Simulation summary

1. Ti3Co2Cu (P4/mmm, #123), (001) in-plane biaxial strain of +3%: DFT-LDA magnetic moment 0.00 μB/atom
2. InCu3O2 (R-3m): MACE-MPA-0 (machine-learned potential) elastic constant C11 59.51 GPa, elastic constant C12 50.21 GPa, elastic constant C13 29.79 GPa, elastic constant C33 43.34 GPa, elastic constant C44 -4.94 GPa
3. Mg2Y6Ga3Si (I4mm, #107): DFT (PBEsol) (remark: without LO-TO splitting) highest zone-center phonon 236 cm-1
4. NaN3 (R-3m): DFT (PBEsol) lowest optical phonon at the zone centre (negative if imaginary) 123.5 cm⁻¹